amorphous In-Ga-Zn oxide (In:Ga:Zn = 2:1:2), O atom (bonded to 1 In, 1 Ga and 2 Zn at 1.84 to 2.33 Å), defect-free, quenched sample 5 | LAK on r2SCAN geometries (remark: such values missed their lab check; a learned potential made the glass) | ¹⁷O quadrupole coupling constant (C_Q) 3.86 MHz
a-InZnO (In:Zn = 1:5), O atom (bonded to 1 In and 3 Zn; 3.56 Å from the defect) at an O vacancy (charge +2; the missing O was bonded to 3 In and 1 Zn; nearest metals In at 2.3 Å, In at 2.4 Å, In at 2.7 Å, Zn at 2.8 Å and Zn at 3.2 Å) | r2SCAN meta-GGA (remark: such values missed their lab check; a learned potential made the glass; the sign means little, as η is near 1) | ¹⁷O quadrupole coupling constant (C_Q) -2.45 MHz | quadrupolar asymmetry parameter η_Q 0.98
a-GaZnO (Ga:Zn = 2:1), O atom (bonded to 2 Ga and 1 Zn; 2.72 Å from the defect) at an O vacancy holding one H (charge -1; as H on metal; the missing O was bonded to 2 Ga and 2 Zn; nearest metals Ga at 1.8 Å, Zn at 2.1 Å, Zn at 2.1 Å, Ga at 2.4 Å and Ga at 3.3 Å) | r2SCAN meta-GGA (remark: such values missed their lab check; a learned potential made the glass; metals trap two of the electrons; includes a lasting rearrangement of the glass) | ¹⁷O quadrupole coupling constant (C_Q) 5.15 MHz | quadrupolar asymmetry parameter η_Q 0.40
amorphous In-Ga-Zn oxide (In:Ga:Zn = 1:3:2), O atom (bonded to 1 Ga and 2 Zn; 2.83 Å from the defect) at an O vacancy holding one H (charge +1; as H on metal; the missing O was bonded to 3 Ga; nearest metals Ga at 1.8 Å, Ga at 1.8 Å, Ga at 3.3 Å, Ga at 3.4 Å and Ga at 3.4 Å) | LAK on r2SCAN geometries (remark: such values missed their lab check; a learned potential made the glass) | ¹⁷O quadrupole coupling constant (C_Q) 3.05 MHz